DFT results

Compound  Functional  Remark  d(Hf–C) at the transition state for the bond being cleaved [angstrom]  net QTAIM charge on the adsorbate in the transition state [e]  ΔE_ZPE‡ for the forward reaction [eV]
reaction Hf(N(CH3)2)(Cp)* → Hf(N(CH3)2)* + (Cp)* on Si-terminated HfSi(210) (axes b < c < a)  rev-vdW-DF2  the saddle has no imaginary mode on a rigid slab; a much lower path may exist  3.52  -0.21  -0.02